AgCs₂Cl₇ (#139)
functional: HSE06
lattice constant a: 7.820 Å
lattice constant c: 10.81 Å
density: 3.124 g/cm³
mean distance to the nearest neighbour: 2.610 Å
shortest distance between two atoms: 2.266 Å

Ag₃Pt₂Sc₃ (#189), (10-10) facet, t_film = 18.8 Å
functional: r²SCAN
work function: 3.7 eV

3R-molybdenum disulphide (#160), As(S) (site 1 of 2), As doping level: 12.5%
functional: GFN1-xTB (tight binding)
computed widest gap near the Fermi level: 0.229 eV
computed gap between filled and empty levels: 0.000 eV

Zr2Pd4ZnAl (P-3m1)
functional: r²SCAN
volume: 17 Å³/atom

Pt₁₂TaY₃ (#123), V(Y)⁰ (site 1 of 2), 32-atom simulation cell, with respect to the elemental phases
functional: PBEsol
formation energy: 5.9 eV

Hf4NbZn5 (P4/mmm), neutral Hf vacancy (next to 5 Hf, 1 Nb and 8 Zn), 40-atom cell
functional: r²SCAN
mean outward shift of the defect site's first shell of neighbours: -0.118 Å
largest shift of a host atom: 0.243 Å

Co₃ZrHf₂ (#123), (110) facet, t_film = 6.6 Å
functional: HSE12s
net magnetic moment: 0.4 μB/atom

Pd₃HfSc₂Ge₃ (#38), (110) facet, t_film = 5.5 Å
functional: HSE06
remark: doubtful: it includes the strain energy of another functional's geometry
surface energy: 1.9 J/m2

TaLiNa₂S₄ (#111), V(Li)⁰, 32-atom supercell
functional: PBEsol
computed widest gap near the Fermi level: 2.961 eV
computed gap between filled and empty levels: 0.000 eV

NiPtSr₂O₆ (#148)
functional: r²SCAN
lattice constant a: 5.579 Å
lattice constant c: 13.10 Å

Hf3Ni2Si4 (C2/m)
functional: PET-OMat-S (machine-learned potential)
volume: 15 Å³/atom

BaCs₂I₄ (#12), V(Cs)⁰, 28-atom simulation cell, with respect to the elemental phases
functional: PBEsol+D3(BJ)
remark: doubtful: it includes the strain energy of another functional's geometry
formation energy: 4.9 eV